Calculations on Ru-on-Ru(0001) thermal ALD (Ru(CH₂CHCH₂)₂(cod) → N₂H₄) (doses: 10 Pa for 2 s then 100 Pa for 10 s, with 5 s purges, cod: 1,5-cyclooctadiene) with a mean-field microkinetic model on rev-vdW-DF2 (worse than guessing on published processes) (remark: this model missed its lab check; the model has no sink for the precursor's carbon, so any that stays limits growth; rests on which adsorbates are assumed to crowd each other; the precursor may go on decomposing, so the real window may end far lower; the film may be impure; near this end, the cycles swing, perhaps falsely, and their mean is taken) yield a lower limit of the ALD temperature window (scanned from 50 to 400 °C) of 375 °C.
With a mean-field microkinetic model on r2SCAN+rVV10//rev-vdW-DF2 (worse than guessing on published processes), we obtain for thermal ALD of Rh on Rh(111) using sequential pulses of Rh(Me-amd)(CO)₂, O₂ and CH₃OH (doses: 10 Pa for 2 s then 100 Pa for 10 s then 100 Pa for 10 s, with 5 s purges, Me-amd: N,N'-dimethylacetamidinate) (remark: this model missed its lab check; the model has no sink for the precursor's carbon, so any that stays limits growth; the slab's lower magnetic state isn't used; near this end, a gap in growth may be false, as a full layer can jam in the model) a lower limit of the ALD temperature window (scanned from 50 to 400 °C) of 300 °C.